[HSE06] La3Y2LuO9 [#156], ε_biax = -2.25% in the (10-10) plane: computed band gap Eg = 4.86 eV
[PBEsol0] Cu2CdSiS4 [#31], +1.5% biaxial (010) strain at constant perpendicular cell length: computed minimum vertical band gap = 2.841 eV [expt.: unstrained Cu2CdSiS4 (orthorhombic, Pmn21): band gap = 2.45 eV]
[HSE06] V11Co [#71], uniaxial [001] strain of +2.4%: DOS within ~0.4 eV of EF = 0.913 states/eV per atom, elastic strain energy = 3.107 meV/atom, σ_uniaxial (tensile > 0) = 3.248 GPa
[r2SCAN] Cs2CaMn2Te4 [#12], ε_biax = +2.4% in the (010) plane (remark: doubtful): hole effective mass (harmonic mean over directions) = 0.613 m0
[r2SCAN] In2Ga2Al3P7 [#160]: electron band mass = 0.39 m0
[r2SCAN+D3(BJ)] SiSSe [#14], uniaxial [001] strain of -1%: computed minimum vertical band gap = 3.119 eV
[LDA] Ti2Ag3 [#129] (remark: doubtful: it includes the strain energy of another functional's geometry): formation energy per atom = -0.01 eV/atom
[r2SCAN] YGeTaO6 [P312], -2% biaxial strain in the (0001) plane (remark: doubtful): hole effective mass (harmonic mean over directions) = 2.119 m0